Zr3CoNi2Ga3 (P-62m), on the lattice of Zr3CoNi2Al3 by hybrid DFT (HSE06) → electronic density of states near the Fermi level (within about 0.2 eV) 0.483 states/eV per atom
WTi4 (C2/m) by vdW-DF2 → electronic density of states near the Fermi level (within about 0.2 eV) 1.558 states/eV per atom
TiPd₄ (No. 87) by HSEsol → electronic density of states near the Fermi level (within about 0.2 eV) 0.731 states/eV per atom
PdIn (Pm-3m), +1.6% uniaxial strain along [110], other dimensions held by DFT-PBEsol → electronic density of states near the Fermi level (within about 0.2 eV) 0.358 states/eV per atom, Fermi velocity averaged over the Fermi surface 9.778 10⁵ m/s, strain energy per atom 2.397 meV atom⁻¹, uniaxial stress (+ tensile, − compressive) 2.889 GPa
Ca₂PtPd (No. 123) by optB88-vdW (remark: doubtful: it relaxed to a cell whose proportions differ from the given one's by over 8%) → electronic density of states near the Fermi level (within about 0.2 eV) 0.257 states/eV per atom, Fermi velocity averaged over the Fermi surface 5.597 10⁵ m/s
Sn₃C (No. 166) by DFT (r2SCAN) → electronic density of states near the Fermi level (within about 0.2 eV) 0.365 states/eV per atom, Drude plasma energy ħω_p averaged over directions 7.336 eV, bare in-plane plasma frequency ωp,ab 8.007 eV, c-axis Drude plasma frequency 5.764 eV, orientation-averaged ρλ product 10.73 10⁻¹⁶ Ω m², ρ0λ within the basal plane 9.602 10⁻¹⁶ Ω m²
HfFeGa₅ (No. 123), uniaxial ε_[100] = -3.6%, ε⊥ = 0 by DFT (r2SCAN) → electronic density of states near the Fermi level (within about 0.2 eV) 0.314 states/eV per atom, strain energy per atom 16.09 meV atom⁻¹, uniaxial stress (+ tensile, − compressive) -9.405 GPa
In₂PdNi (No. 123), +2.25% shear, axes [001] and [100] by hybrid DFT (HSE06) → electronic density of states near the Fermi level (within about 0.2 eV) 0.324 states/eV per atom, Fermi velocity averaged over the Fermi surface 9.500 10⁵ m/s, strain energy per atom 1.704 meV atom⁻¹, shearing stress 1.362 GPa
MnRh₂Al₃ (No. 123), under biaxial strain of +1% in the (110) plane by hybrid DFT (HSE06) → electronic density of states near the Fermi level (within about 0.2 eV) 0.232 states/eV per atom, near-EF spin polarization -34.46 %, maximum spin magnetic moment on a single atom 3.718 Bohr magnetons, strain energy per atom 2.417 meV atom⁻¹, mean in-plane stress σ∥ (positive = tensile) 2.578 GPa
CrB-type NbB, under biaxial strain of -0.8% in the (001) plane by hybrid DFT (HSE06) → electronic density of states near the Fermi level (within about 0.2 eV) 0.199 states/eV per atom, Fermi velocity averaged over the Fermi surface 6.616 10⁵ m/s, strain energy per atom 2.911 meV atom⁻¹, mean in-plane stress σ∥ (positive = tensile) -5.218 GPa
WMoSn (No. 139), pressurized to 1.5 GPa by DFT-PBEsol → electronic density of states near the Fermi level (within about 0.2 eV) 0.334 states/eV per atom
Rb₂PdF₅ (No. 123), under biaxial strain of -1.2% in the (100) plane by r2SCAN+SOC → electronic density of states near the Fermi level (within about 0.2 eV) 0.064 states/eV per atom, strain energy per atom 1.532 meV atom⁻¹, mean in-plane stress σ∥ (positive = tensile) -1.093 GPa
cubic ZrN, uniaxial ε_[111] = +3%, ε⊥ = 0 by hybrid DFT (HSE06) → electronic density of states near the Fermi level (within about 0.2 eV) 0.292 states/eV per atom, Fermi velocity averaged over the Fermi surface 11.31 10⁵ m/s
Ti6HfAl (P-6m2), +1% biaxial strain in the (0001) plane, other dimensions held by hybrid DFT (HSE06) → electronic density of states near the Fermi level (within about 0.2 eV) 0.583 states/eV per atom, strain energy per atom 3.159 meV atom⁻¹, mean in-plane stress σ∥ (positive = tensile) 2.791 GPa
PdInSn (No. 186) by HISS → electronic density of states near the Fermi level (within about 0.2 eV) 0.282 states/eV per atom
NbRuNiCu (No. 47) by SCAN → electronic density of states near the Fermi level (within about 0.2 eV) 0.266 states/eV per atom, Fermi velocity averaged over the Fermi surface 3.724 10⁵ m/s
PtLi₃ (No. 47) by TPSS → electronic density of states near the Fermi level (within about 0.2 eV) 0.321 states/eV per atom, Fermi velocity averaged over the Fermi surface 6.627 10⁵ m/s
Hf3Te5Se (R3) by rMS-RPBEl → electronic density of states near the Fermi level (within about 0.2 eV) 0.178 states/eV per atom
Ca₄GaSn (No. 123) by LDA (VWN) → electronic density of states near the Fermi level (within about 0.2 eV) 1.007 states/eV per atom
VSiSb (No. 129), at the lattice parameters of NbSiSb by DFT (r2SCAN) → electronic density of states near the Fermi level (within about 0.2 eV) 0.254 states/eV per atom, Drude plasma energy ħω_p averaged over directions 1.628 eV, bare in-plane plasma frequency ωp,ab 1.693 eV, c-axis Drude plasma frequency 1.490 eV, orientation-averaged ρλ product 57.96 10⁻¹⁶ Ω m², ρ0λ within the basal plane 52.25 10⁻¹⁶ Ω m²
CaIr2SiPb (I4mm) by LAK → electronic density of states near the Fermi level (within about 0.2 eV) 0.273 states/eV per atom
Ta₃Mo₃Ge₂Si (No. 189) by hybrid DFT (HSE06) → electronic density of states near the Fermi level (within about 0.2 eV) 0.243 states/eV per atom
TaNb₂W₂Ru (No. 65) by DFT-PBEsol → electronic density of states near the Fermi level (within about 0.2 eV) 0.809 states/eV per atom, G_Hill 87.37 GPa, VRH Young's modulus 235.2 GPa, Drude plasma energy ħω_p averaged over directions 5.647 eV, orientation-averaged ρλ product 8.995 10⁻¹⁶ Ω m², νH 0.346
NiAl3 (Pmmm) by HSEsol → electronic density of states near the Fermi level (within about 0.2 eV) 0.306 states/eV per atom
rutile-type RuO₂, under biaxial strain of -2.25% in the (001) plane by DFT-PBEsol → electronic density of states near the Fermi level (within about 0.2 eV) 0.548 states/eV per atom, strain energy per atom 14.87 meV atom⁻¹, mean in-plane stress σ∥ (positive = tensile) -10.58 GPa
PdBaAs (P-6m2), on the lattice of LiBaAs by DFT (LDA) → electronic density of states near the Fermi level (within about 0.2 eV) 0.776 states/eV per atom, Fermi velocity averaged over the Fermi surface 3.532 10⁵ m/s, G_Hill 26.16 GPa, VRH Young's modulus 68.47 GPa, C11 104.2 GPa, C12 51.31 GPa
TaWTiRu (No. 216) by AM05 → electronic density of states near the Fermi level (within about 0.2 eV) 0.544 states/eV per atom, Fermi velocity averaged over the Fermi surface 4.706 10⁵ m/s
SrBiAs (No. 63) by hybrid DFT (HSE06) → electronic density of states near the Fermi level (within about 0.2 eV) 0.300 states/eV per atom
CsAgAsCl₆ (No. 5), uniaxially strained by +0.5% along [001] by DFT-PBEsol (remark: doubtful: the average over energy may be far from the value at the Fermi level itself, and can even change the other way) → electronic density of states near the Fermi level (within about 0.2 eV) 0.575 states/eV per atom
Mo₅IrAl₂ (No. 115) by hybrid DFT (HSE06) → electronic density of states near the Fermi level (within about 0.2 eV) 0.483 states/eV per atom
PdGe2 (Pnnm) by GAM → electronic density of states near the Fermi level (within about 0.2 eV) 0.367 states/eV per atom
Ta₂GeSi₃ (No. 38) by DFT (r2SCAN) → electronic density of states near the Fermi level (within about 0.2 eV) 0.265 states/eV per atom, Drude plasma energy ħω_p averaged over directions 5.780 eV, orientation-averaged ρλ product 13.14 10⁻¹⁶ Ω m²